{"compound": "monoclinic NiTa₂Se₅", "method": "r2SCAN+rVV10", "density [g/cm³]": 7.64, "energy above competing phases [meV/atom]": -26, "cohesive energy [eV/atom]": 5.22, "states at Fermi level [per eV per atom]": 0.07}
{"compound": "SrRhHgH", "space_group": "P6̄m2, No. 187", "method": "phonons alone in r2SCAN, at 300 K", "mean free path of electrons at 300 K in r2SCAN [nm]": 18.2}
{"compound": "Ba₂BiBrCl₆", "space_group": "Imm2, No. 44", "method": "r2SCAN+rVV10", "energy of formation [eV/atom]": -2.17}
{"compound": "InBr", "space_group": "Cmcm, No. 63", "method": "r2SCAN+rVV10", "mean electron mass [m_e]": 0.24}
{"compound": "Pb₂La₂O₇", "space_group": "Fd3̄m, No. 227", "method": "r2SCAN", "electronic permittivity by r2SCAN": 5.15}
{"compound": "K2Hg6S7", "space_group": "P-421m", "method": "r2SCAN", "density [g/cm³]": 6.27, "energy above competing phases [meV/atom]": 4, "cohesive energy [eV/atom]": 2.19, "measured": "density = 6.43 g/cm³ (X-ray density)"}
{"compound": "Li₇Si₂", "space_group": "R3̄m, No. 166", "method": "PBEsol", "density [g/cm³]": 1.38, "states at Fermi level [per eV per atom]": 0.21, "measured": "Li7Si2 (Pbam): density = 1.292 g/cm³"}
{"compound": "CaLaRh₂P₂", "space_group": "Imm2, No. 44", "method": "linear response in PBEsol", "electron-phonon coupling λ": 0.99}
{"compound": "LuZrSb", "space_group": "P4/nmm, No. 129", "method": "PBEsol", "phonon-limited resistivity at 300 K [μΩ cm]": 43.8}
{"compound": "KBaGe₃Te", "space_group": "Cmcm, No. 63", "method": "r2SCAN+rVV10", "volume [Å³/atom]": 31.6}
{"compound": "B2 HfRh", "method": "r2SCAN", "mean ε2 of the transitions between bands from 800 to 2500 nm": 14.1, "mean absorption of a small sphere in water from 700 to 1350 nm [μm² per μm³]": 5.7, "mean absorption of a small sphere in water from 400 to 700 nm [μm² per μm³]": 22.1}
{"compound": "ZnBe₂I₄Br₂", "space_group": "P4₂/m, No. 84", "method": "r2SCAN+rVV10", "energy of formation [eV/atom]": -0.81}
{"compound": "Sr(N₃)₂", "space_group": "R3̄m, No. 166", "method": "r2SCAN", "energy of formation [eV/atom]": -0.15, "measured": "Sr(N3)2 (Fddd): formation enthalpy = 1.7 kcal/mol, or 0.0105 eV/atom"}
{"compound": "Ca₂WO₅", "space_group": "P2₁/c, No. 14", "method": "r2SCAN", "electronic permittivity": 4.15, "lowest optical vibration at Γ [cm⁻¹]": 65, "highest vibration at Γ, with the longitudinal shift [cm⁻¹]": 875, "mean frequency of the polar vibrations [cm⁻¹]": 156}
{"compound": "MoSi2-type Ti₂Zn", "space_group": "I4/mmm, No. 139", "method": "PBEsol", "ratio of the highest to the lowest resistivity by direction": 1.09, "phonon-limited resistivity at 300 K along the best direction [μΩ cm]": 44.95, "resistivity at 300 K of a square wire 8 nm wide [μΩ cm]": 56.0}
{"compound": "KAgCrO4", "space_group": "Cmcm", "method": "HSE06", "computed band gap [eV]": 2.68}
{"compound": "Na₂Ca₃AuSb₃", "space_group": "Imm2, No. 44", "method": "HSE06", "computed least direct gap [eV]": 1.71, "density [g/cm³]": 4.22, "energy above competing phases [meV/atom]": 109}
{"compound": "KHClF", "space_group": "Ima2, No. 46", "method": "r2SCAN", "energy of formation [eV/atom]": -1.94}
{"compound": "FeNiP2", "space_group": "P21/m", "system": "wavelength: 633, thickness: 10", "method": "PBEsol, from the optical spectrum", "plasma energy of the free electrons [eV]": 3.39}
{"compound": "SrNi₂P₂", "space_group": "I4/mmm, No. 139", "method": "r2SCAN", "volume [Å³/atom]": 16.8}
{"compound": "NaAlSiSe₄", "space_group": "I222, No. 23", "method": "r2SCAN+rVV10", "net moment [μB/atom]": 0.00}
{"compound": "InF₃", "space_group": "Pm3̄m, No. 221", "method": "r2SCAN", "computed band gap [eV]": 4.92, "measured": "InF3 (R-3c): band gap = 8.2 eV"}
{"compound": "TmPtOS₂Cl", "space_group": "P3̄m1, No. 164", "method": "vdW-DF-cx", "energy of formation [eV/atom]": -1.85}
{"compound": "K₂In₃", "space_group": "I4/mmm, No. 139", "method": "r2SCAN+rVV10", "net moment [μB/atom]": 0.00}